DFT results

r2SCAN+rVV10 predicts that Gd2(C3H2O6)3·6H2O [#155] has an electron density of states mass of 6.3 m_e, an effective density of conduction states at 300 K of 4e+20 per cm³, a distance to the next conduction band of its spin of 0.01 eV, a distance to the conduction bottom of the other spin of 0.13 eV, a hole mass of 3.5 m_e and a hole density of states mass of 4.4 m_e.

r2SCAN meta-GGA predicts that Hg9(AsO4)4 [#161] has an electron density of states mass of 1.8 m_e, an effective density of conduction states at 300 K of 6.2e+19 per cm³, a distance to the next conduction band of 0.36 eV, a hole mass of 9.6 m_e, a hole density of states mass of 15 m_e and an effective density of valence states at 300 K of 1.4e+21 per cm³.

r2SCAN+rVV10 gives Ba2HgSbP [P21/m] an electron density of states mass of 1.7 m_e, an effective density of conduction states at 300 K of 5.7e+19 per cm³, a distance to the next conduction band of 0.00 eV, a hole mass of 0.18 m_e, a hole density of states mass of 0.31 m_e and an effective density of valence states at 300 K of 4.4e+18 per cm³.

r2SCAN meta-GGA predicts that the radium zirconium nitride RaZrN2 [#129] has an electron density of states mass of 1.0 m_e, an effective density of conduction states at 300 K of 2.7e+19 per cm³, a distance to the next conduction band of 0.40 eV, a hole mass of 0.82 m_e, a hole density of states mass of 1.9 m_e and an effective density of valence states at 300 K of 6.6e+19 per cm³.